We ran DFT (LDA) on a Ga-for-In substitution (Ga_In) in Ti5In3 (No. 193) (site fraction 1/12) and found that its N(E) within ~0.4 eV of EF is 1.211 states/eV per atom.
When a Ge-for-Cu substitution (Ge_Cu) in CuAl2O4 (No. 70) (site fraction 1/4) is calculated with DFT-HSE06 (remark: doubtful: the run may have ended in a false, metastable or unconverged electronic or spin state), the spin polarization ratio near the Fermi energy is -99.72 % and the largest local magnetic moment (spin contribution) is 0.406 μ_B.
We ran DFT-HSE06 on a Cu-for-Pt substitution (Cu_Pt) in BaSrPt (No. 216) (site fraction 1/8) and found that its computed energy gap between occupied and unoccupied states is 0.000 eV.
We ran DFT-r2SCAN on a Sb-for-Si substitution (Sb_Si) in wurtz-stannite Ag2CdSiS4 (site fraction 1/4) and found that its cell length a is 7.736 angstrom, its b-axis lattice constant is 7.051 angstrom, its unit-cell parameter c is 6.710 angstrom, its ⟨dNN⟩ (dopant site, 4-fold coordination) is 2.496 angstrom and its ΔV_atom/V_atom is 2.813 %.
When a Sr-for-Ba substitution (Sr_Ba) in Ba2LaTaO6 (No. 12) (site fraction 1/8) is calculated with DFT-HSE06, the computed maximum bandgap in the neighbourhood of the Fermi energy is 5.129 eV and the computed energy gap between occupied and unoccupied states is 5.129 eV.
When the (001) surface of Y2GaTe (No. 63) (film 10.3 angstroms in thickness) is calculated with PET-OMat-S (machine-learned potential), the surface energy γ is 0.94 J m-2.
When a 2D sheet of GaSF (No. 58) (3-layer stack) is calculated with rVV10, the electron affinity χ is 5.48 eV.
When a Co-for-In substitution (Co_In) in spinel CdIn2O4 (No. 227) (25% Co substitution) is calculated with DFT-HSE06, the computed maximum bandgap in the neighbourhood of the Fermi energy is 2.775 eV and the computed energy gap between occupied and unoccupied states is 2.775 eV.
We ran r2SCAN+SOC on TiNb2 (No. 139) and found that its N(E) within ~0.2 eV of EF is 1.744 states/eV per atom and its Fermi velocity averaged over the Fermi surface is 3.212 10⁵ m/s.
We ran PBEsol+DMFT on SrPdAuSi2 (No. 119) and found that its largest screened d-shell local moment in the paramagnetic phase is 0.019 μ_B, its maximum instantaneous local moment of a d shell is 0.676 μ_B and its quasiparticle mass enhancement factor m*/mb is 1.005.
We ran DFT-PBEsol on MgCdTa2Cu8 (No. 115) and found that its V/N is 13.5 Å3/atom.
When a Mo-for-Ta substitution (Mo_Ta) in trirutile Ta2VO6 (site fraction 1/8) is calculated with mBEEF (remark: not the ground state; doubtful: it includes the strain energy of another functional's geometry), the substitution energy is 3.19 eV.